Co substituting for Al at the Σ5 (310)[001] symmetric tilt grain boundary in RuAl with the CsCl structure, one impurity atom per 0.84 nm²
functional: DFT-PBEsol
remark: not checked against measurements
E_seg,min (from a substitutional site in bulk RuAl, negative if bound): -0.41 eV

S replacing Ru at the coincidence heterointerface of RuAl(110) and the Ti-terminated (111) face of TiN, A = 1.64 nm² per solute, coincidence lattice of 13:21 surface meshes, azimuthal rotation 11.3°, TiN strained by 1.7% and -1.2%
functional: DFT-PBEsol
remark: not checked against measurements; an idealized interface, with no sites tried inside the TiN
E_seg,min (from a substitutional site in bulk RuAl, negative if bound): -1.46 eV